Calculated properties

## zincblende Si0.5Ge0.5, substitutional Ag impurity at the Si site, ordered alloy, charge state -1, S = 1, approximate C3v symmetry
PBEsol on HSE06 geometries results
remark: the ground state is unsure
net spin on all the Ag atoms: 0.25 electrons
net spin on all the Ge atoms: 1.11 electrons
net spin on all the Si atoms: 0.64 electrons

## 3C-SiC in F-43m, Ag on Si's site, 3C polytype, charge -2, spin 1/2, about C3v symmetry
PBEsol on HSE06 geometries results
remark: a mean over unlike nuclei or directions
net spin on all the Ag atoms: 0.17 electrons
net spin on all the C atoms: 0.74 electrons
net spin on all the Si atoms: 0.09 electrons

## tetragonal SrTiO3, substitutional Ag impurity at the Ti site, defect charge 0, electron spin 1/2, point symmetry ~C1
PBEsol on HSE06 geometries results
remark: this charge is never the stable one; some of the distortion may be the host's own
net spin on all the Ag atoms: 0.34 electrons
net spin on all the O atoms: 0.60 electrons
net spin on all the Sr atoms: -0.01 electrons
net spin on all the Ti atoms: 0.08 electrons